| Crystal | Space group | System | Method | Remark | Highest zone-center phonon [cm-1] |
|---|---|---|---|---|---|
| Sc5Bi4S | I4/mmm | - | PBEsol | without LO-TO splitting | 344 |
| francium hafnium hydride (Fr₂HfH₆) | P3̄m1, no. 164 | - | PET-MAD-S 1.6 (machine-learned potential) | without LO-TO splitting | 1570 |
| Hf3Nb3Ge2Si | P-62m | - | SevenNet-0 (machine-learned potential) | without LO-TO splitting | 399 |
| intermetallic Hg₄Ag₅ | I4/mmm, no. 139 | - | SevenNet-0 (machine-learned potential) | without LO-TO splitting | 102 |
| S₂SeTeZn₄ | P3m1, no. 156 | - | PET-MAD-S 1.6 (machine-learned potential) | without LO-TO splitting | 334 |
| KSc2Br6 | P-31m | - | PET-OMat-S (machine-learned potential) | without LO-TO splitting | 256 |
| C10H6Tl2F4N4 | C2/m | at 1 GPa | rVV10 | without LO-TO splitting | 3214 |
| AuCuOS | R3m, no. 160 | - | PBEsol | without LO-TO splitting | 608 |
| tantalum niobium molybdenum carbide (Ta₃Nb₂MoC₆) | P3m1, no. 156 | - | PET-OMat-S (machine-learned potential) | without LO-TO splitting | 651 |
| C₁₈H₁₀F₂N₂O₄ | P1̄, no. 2 | at 1 GPa | rVV10 | without LO-TO splitting | 3185 |
| BCHf₄ | I4₁md, no. 109 | - | PBEsol | without LO-TO splitting | 611 |
| palladium tin arsenide (Pd₅SnAs₂) | Immm, no. 71 | - | MACE-MPA-0 (machine-learned potential) | without LO-TO splitting | 210 |
| intermetallic BaAgNiAl₅ | Imm2, no. 44 | - | PET-OMat-S (machine-learned potential) | without LO-TO splitting | 398 |
| CdGaBiTe | R3m | - | PET-OMAD-S (machine-learned potential) | without LO-TO splitting | 182 |
| strontium calcium oxide (Sr₅CaO₆) | C2/m, no. 12 | - | MACE-MPA-0 (machine-learned potential) | without LO-TO splitting | 417 |
| magnesium tantalum sulfide (Mg₃TaS₄) | Cmmm, no. 65 | - | MACE-MPA-0 (machine-learned potential) | without LO-TO splitting | 311 |
| Sc2NiSi4 | Ibam | - | SevenNet-l3i5 (machine-learned potential) | without LO-TO splitting | 418 |
| C₃H₁₂GaN | R3m, no. 160 | at 4 GPa | HSE06+D3 | without LO-TO splitting | 3169 |
| intermetallic HfZr₂In | P4/mmm, no. 123 | - | PBEsol | without LO-TO splitting | 189 |
| Zr2FeAl3 | P63/mmc | - | MACE-MPA-0 (machine-learned potential) | not the ground state; without LO-TO splitting | 349 |
| lead tin mercury sulfide (Pb₂SnHg₂S₅) | R3m, no. 160 | - | SevenNet-l3i5 (machine-learned potential) | without LO-TO splitting | 240 |
| Np | P4/nmm, no. 129 | - | HSE06 | without LO-TO splitting | 161 |
| As₂In₃LiS₂ | P4̄m2, no. 115 | - | PET-MAD-S 1.6 (machine-learned potential) | without LO-TO splitting | 360 |
| intermetallic Ni₈Ag | I4/mmm, no. 139 | - | EAM (force field) | without LO-TO splitting | 272 |
| GeNi₂SiTa₂ | Pmc2₁, no. 26 | - | MACE-MPA-0 (machine-learned potential) | without LO-TO splitting | 401 |
| AsBi₂O₈Ta | P2/c, no. 13 | - | SevenNet-l3i5+D3(BJ) (machine-learned potential) | without LO-TO splitting | 865 |
| CaCdHP | R3̄m, no. 166 | - | MACE-MPA-0+D3(BJ) (machine-learned potential) | without LO-TO splitting | 1194 |
| lithium cadmium gallium selenide (LiCd₂GaSe₄) | I4̄, no. 82 | - | PBEsol | without LO-TO splitting | 360 |
| Pb9Sb8S21 | C2/c | +1.12% shear strain between [100] and [010] | PBEsol | without LO-TO splitting | 330 |
| 1T-HfSe₂ | P3̄m1, no. 164 | - | rev-vdW-DF2 | without LO-TO splitting | 215 |
| intermetallic In₃PtAu₂ | P4/mmm, no. 123 | - | LDA | without LO-TO splitting | 177 |
| tungsten vanadium carbide (WV₄C₅) | P3m1, no. 156 | - | PET-MAD-S 1.6 (machine-learned potential) | without LO-TO splitting | 769 |